Computed values

crystal & symmetry & method & remark & result \\
\hline
BiSn2InCs4 & C2/c & r2SCAN & - & mean atomic volume 47.8 Å³/atom \\
Mn2Co12P7 & P21/m & r2SCAN & - & largest atomic magnetic moment 3.91 μB; magnetization 0.64 T; abs(P(E_F)) 28 %; energetic preference for ferromagnetism over the lowest-lying alternative ordering 25 meV per magnetic atom \\
Co3FeBa2As4 & Cm & r2SCAN & - & ρ 6.53 g/cm3; E_hull (compound itself excluded from the hull) 28 meV/atom; cohesive energy 4.08 eV per atom; electronic density of states at the Fermi level N(E_F) 0.48 per eV per atom \\
RuO2(221) slab & Pbcn & r2SCAN & - & surface formation energy 1.50 J m⁻² \\
ZrLiNTe & P3m1 & HSE06 & - & calculated energy band gap 0.00 eV \\
CuGa2RhS5 & P1 & r2SCAN & - & total magnetic moment per atom 0.00 μB per atom \\
Ta4Si3 & P-31m & r2SCAN & - & total magnetic moment per atom 0.00 μB per atom \\
HgGe2Bi2 & P1 & r2SCAN+rVV10 & - & ρ 8.64 g/cm3; E_hull (compound itself excluded from the hull) 38 meV/atom; cohesive energy 2.75 eV per atom; electronic density of states at the Fermi level N(E_F) 0.06 per eV per atom \\
Fe5CuN4 & P4/mmm & r2SCAN & - & largest atomic magnetic moment 3.19 μB; magnetization 0.19 T; abs(P(E_F)) 38 %; energetic preference for ferromagnetism over the lowest-lying alternative ordering -24 meV per magnetic atom \\
Ca2Pd2O5 & P21/c & r2SCAN & - & mean atomic volume 12.3 Å³/atom \\
MoLi2Te3 & C2/m & r2SCAN & - & mean atomic volume 23.2 Å³/atom \\
CaMg2P2 & P-3m1 & r2SCAN & - & mean atomic volume 21.5 Å³/atom \\
NiFeSi4 & P4/mmm & r2SCAN & - & formation energy -0.29 eV per atom \\
Fe5Si2S & I4/mmm & r2SCAN & the magnetic order is undecided & largest atomic magnetic moment 2.84 μB; magnetization 1.03 T; abs(P(E_F)) 0.00 %; energetic preference for ferromagnetism over the lowest-lying alternative ordering 0.0 meV per magnetic atom \\
WAl6O12(01-1) slab & P-1 & r2SCAN & - & surface formation energy 0.80 J m⁻² \\
A15 Nb3Ge & Pm-3n & r2SCAN & the magnetic order is undecided & largest atomic magnetic moment 0.09 μB; magnetization 0.09 T; abs(P(E_F)) 9 %; energetic preference for ferromagnetism over the lowest-lying alternative ordering 1.5 meV per magnetic atom \\